First-principles data

| Formula | Space group | Case | Functional | Remark | ΔM_tot per vacancy [μ_B] |
|---|---|---|---|---|---|
| quadruple perovskite V4Pd3CaO12 | - | neutral v_O center | DFT (r2SCAN) | - | 0.00 |
| hexagonal TlHf2N | P6_3/mmc | neutral V_N center | DFT (r2SCAN) | - | 0.00 |
| CuGaOS | P4/nmm | neutral Cu vacancy | DFT (r2SCAN) | - | 0.00 |
| orthorhombic AgSc3S | Pnma | neutral V_Ag center | DFT (r2SCAN) | - | 0.00 |
| rhombohedral InAg3Y4 | R-3m | neutral V_Y center | DFT (r2SCAN) | - | 0.00 |
| tetragonal ordered Mg0.25Hg0.5Cd0.25S | I-42m | neutral V_Cd center | r2SCAN+rVV10 | - | 0.00 |
| triclinic SrNi2P2O8 | P-1 | neutral V_O center | r2SCAN+U | - | 0.00 |
| CuGeAsS | R3m | neutral S vacancy | DFT (r2SCAN) | - | 0.00 |
| orthorhombic Ga6Fe6Mn | Immm | neutral V_Fe center | DFT (r2SCAN) | - | -2.15 |
| CsCl-type OsZr | - | neutral V_Os center | DFT (r2SCAN) | - | 0.00 |
| HgCd2Te3 | Cc | neutral Te vacancy | r2SCAN+rVV10 | - | 0.00 |
| monoclinic manganese thiophosphate | C2/m | neutral V_Mn center | r2SCAN+rVV10 | - | 3.05 |
| orthorhombic V2TaC | C222_1 | neutral v_C center | DFT (r2SCAN) | - | 0.00 |
| trigonal BaCo2P2O8 | P-3 | neutral V_O center | r2SCAN+U | - | 0.00 |
| orthorhombic CuYBaS3 | Cmcm | neutral V_Cu center | DFT (r2SCAN) | - | 0.00 |
| tetragonal InCu2BS4 | I-4 | neutral V_S center | DFT (r2SCAN) | - | 0.00 |
| Y2SiSe | R-3m | neutral Se vacancy | r2SCAN+rVV10 | - | 0.00 |
| orthorhombic In5As3S3 | Pmm2 | neutral V_In center | r2SCAN+rVV10 | - | 0.00 |
| Ca4Ag3Zn | Pmm2 | neutral Ca vacancy | DFT (r2SCAN) | - | 0.00 |
| orthorhombic GaLa3O6 | Cmc2_1 | neutral V_Ga center | DFT (r2SCAN) | - | 1 |
| tetragonal Cu3GeTe4 | I-42m | neutral V_Te center | r2SCAN+rVV10 | - | 0.00 |
| Cs2MnF6 | Fm-3m | neutral Mn vacancy | r2SCAN+U | - | 1 |
| rhombohedral Sn4CuPt2 | R-3m | neutral V_Sn center | r2SCAN+rVV10 | - | 0.00 |
| trigonal Sc2YN3 | P-3m1 | neutral V_N center | DFT (r2SCAN) | - | 0.00 |
| stannite-type CdCu2GeTe4 | - | neutral V_Ge center | r2SCAN+rVV10 | - | 0.00 |
| tetragonal GaCd2CuTe4 | I-42m | neutral V_Te center | r2SCAN+rVV10 | - | 0.00 |
| orthorhombic Zn2La2O5 | Pnma | neutral V_O center | DFT (r2SCAN) | - | 0.00 |
| monoclinic PdNdNaO3 | C2/m | neutral V_O center | DFT (r2SCAN) | 4f moments left out | 0.00 |
| Sc2ZrN2 | Immm | neutral N vacancy | DFT (r2SCAN) | - | 0.00 |
| trigonal Cu2CaS2 | P-3m1 | neutral V_Cu center | DFT (r2SCAN) | - | 0.00 |
| Rb2Sn2(NH3) | P21/c | neutral Sn vacancy | r2SCAN+rVV10 | - | 0.00 |
| monoclinic Rh2CrTe4 | C2/m | neutral V_Cr center | DFT (r2SCAN) | - | 4.35 |